[r2SCAN] amorphous oxide of In and Zn in the atomic ratio 1:2, In atom (with a share of the trapped electrons; neighbours O at 2.11, 2.25 and 2.30 Å; nearest metal Zn at 2.88 Å; 2.44 Å from the defect) at interstitial H (charge -1; as a hydroxyl; nearest metals Zn at 2.3 Å, In at 2.4 Å, Zn at 2.5 Å, Zn at 2.6 Å and In at 3.1 Å) (remark: such values missed their lab check, which had only other elements; a learned potential made the glass; it may ionize in a larger cell; metals trap two of the electrons, and in HSE06 such forms are almost never as stable as charge +1; includes a lasting rearrangement of the glass): quadrupole coupling constant C_Q of ¹¹⁵In = -265 MHz, quadrupolar asymmetry parameter η_Q = 0.58
[r2SCAN] amorphous oxide of In and Zn in the atomic ratio 1:5, O atom (bonded to 4 Zn; 3.46 Å from the defect) at an O vacancy holding two H (charge +2; as one H on metal and a hydroxyl; the missing O was bonded to 4 Zn; nearest metals Zn at 1.7 Å, Zn at 2.0 Å, Zn at 2.2 Å, Zn at 2.6 Å and In at 3.1 Å) (remark: not checked against measurements; a learned potential made the glass; includes a lasting rearrangement of the glass; without the cell's charged background, about 0.2 eV higher per unit of positive charge; with the core hole its sign may differ): initial-state contribution to the O 1s binding energy shift from the average over O atoms in the defect-free film = 0.33 eV, O 1s binding energy shift in the initial-state approximation, relative to the same atom without the defect = -0.01 eV
[r2SCAN on r2SCAN+rVV10 geometries] bare, unpassivated NiSi(010) (space group No. 62, Pnma setting, b shortest), reacted NbCl5 (split into Cl3Nb (on Ni and Si), Cl (on Si) and Cl (on Ni and Si)), coverage 0.89 per nm² (remark: the thin slab distorts; the surface is metastable, as it has a lower form; other products may be lower): work function (WF) of the surface with the adsorbed species = 5.22 eV
[transition-state theory on r2SCAN+rVV10] otherwise clean Si(001)-(2×1) with a Ge top layer, reaction SiHCl2* → SiHCl* + Cl* (decomposition of an adsorbed fragment; the group's Cl moves to a surface Ge atom that is three or more bonds from its site, and its Si atom bonds to a surface Ge atom that is two bonds from its site) at the two atoms of one dimer (Ge-SiHCl2 and Ge-H), 2.36 nm² cell (remark: this method missed its lab check on barriers; the reference surface relaxed to a lower form): log10 of k in 1/s for the activated step at a temperature of 400 °C = 6.5, log10 of k in 1/s for the activated step at a temperature of 600 °C = 7.8, log10 of k in 1/s for the activated step at a temperature of 800 °C = 8.7